| crystal | space group | case | theory | result |
|---|---|---|---|---|
| ScOI | - | Br substituting for I (2-fold site) in a sheet, 12.5% Br | hybrid DFT (HSE06) | calculated maximum gap around the Fermi energy 3.084 eV; calculated highest occupied to lowest unoccupied eigenvalue gap 3.084 eV |
| stannite Cu2CdSnSe4 | I-42m | Cr substituting for Cu, 1 in 10 | PBEsol+DMFT | max. long-lived d moment (PM state) 4.714 Bohr magnetons; largest instantaneous d-shell moment m_inst 4.745 Bohr magnetons |